DFT results

HSEsol predicts that GeHfO<sub>8</sub>TiZr in I-4, No. 82 (remark: doubtful: it includes the strain energy of another functional's geometry) has an excess enthalpy over a mechanical mixture of I-4 Hf<sub>2</sub>ZrTiO<sub>8</sub> and I-4 Ge<sub>2</sub>ZrTiO<sub>8</sub> of -54.78 meV per atom.